| formula | symmetry | case | method | least pitch of two waveguides at 1310 nm [nm] |
|---|---|---|---|---|
| MgSb2Se2S2 | No. 62 | - | MPB, on r²SCAN with the gap of HSE06 | 895 |
| YSb3S6 | No. 31 | gap: HSE06, wavelength: 1310, height: 262 | MPB, on r²SCAN with the gap of HSE06 | 878 |
| InGaAl5Sb6As | No. 1 | - | MPB, on r²SCAN with the gap of HSE06 | 888 |
| LaMg5Sb9Se9S11 | No. 8 | - | MPB, on r²SCAN with the gap of HSE06 | 1080 |
| LaMg3Sb5Se6S6 | No. 8 | - | MPB, on r²SCAN with the gap of HSE06 | 1091 |
| gallium aluminum antimonide GaAl6Sb7 | No. 173 | - | MPB, on r²SCAN with the gap of HSE06 | 923 |
| GaSiAsSe | R3m | - | MPB, on r²SCAN with the gap of HSE06 | 1082 |
| MoB2S4 | No. 156 | - | MPB, on r²SCAN+rVV10 with the gap of HSE06 | 956 |
| yttrium magnesium arsenide YMg3As3 | No. 148 | - | MPB, on r²SCAN with the gap of HSE06 | 1013 |